Simulation summary

- TaRhPdPt (I-4m2): r2SCAN meta-GGA electrons per atom (filled shells, Ta 5d) 3.7, band centre from the Fermi level (filled shells, Ta 5d) -3.23 eV, electrons per atom (filled shells, Rh 4d) 8.3, band centre from the Fermi level (filled shells, Rh 4d) -2.60 eV, electrons per atom (filled shells, Pd 4d) 9.2, band centre from the Fermi level (filled shells, Pd 4d) -3.47 eV
- Pb2HgO2(SO4) (P-1): r²SCAN+rVV10 electrons per atom (filled shells, Pb 6s) 1.8, band centre from the valence band top (filled shells, Pb 6s) -5.34 eV, electrons per atom (filled shells, Pb 6p) 1.0, band centre from the valence band top (filled shells, Pb 6p) -3.09 eV, electrons per atom (filled shells, Hg 5d) 9.7, band centre from the valence band top (filled shells, Hg 5d) -5.52 eV
- TiGeO3 (R-3): r²SCAN+U+rVV10 electrons per atom (filled shells, Ti 3d) 1.9, band centre from the valence band top (filled shells, Ti 3d) -5.00 eV, electrons per atom (filled shells, Ge 4s) 1.5, band centre from the valence band top (filled shells, Ge 4s) -5.28 eV, electrons per atom (filled shells, Ge 4p) 1.2, band centre from the valence band top (filled shells, Ge 4p) -3.97 eV
- La6CuAg5 (Cmmm): r2SCAN meta-GGA electrons per atom (filled shells, Ag 4d) 9.7, band centre from the Fermi level (filled shells, Ag 4d) -5.09 eV
- Cr3Ir (Pm-3n): r2SCAN meta-GGA electrons per atom (filled shells, Cr 3d) 5.1, band centre from the Fermi level (filled shells, Cr 3d) -2.15 eV, electrons per atom (filled shells, Ir 5d) 7.9, band centre from the Fermi level (filled shells, Ir 5d) -3.54 eV
- CsPu2Cl7 (Cmmm): r²SCAN+U electrons per atom (filled shells, Cs 5p) 6.0, band centre from the valence band top (filled shells, Cs 5p) -7.38 eV, electrons per atom (filled shells, Pu 6d) 1.8, electrons per atom (filled shells, Pu 5f) 5.2, band centre from the valence band top (filled shells, Pu 5f) -0.57 eV, electrons per atom (filled shells, Cl 3p) 5.4
- Cs6AuH3F2 (C2/m): r²SCAN+rVV10 electrons per atom (filled shells, F 2p) 5.8, band centre from the valence band top (filled shells, F 2p) -3.23 eV
- Ba4PtRe2O12 (C2/m): r2SCAN meta-GGA electrons per atom (filled shells, O 2p) 5.0, band centre from the valence band top (filled shells, O 2p) -3.65 eV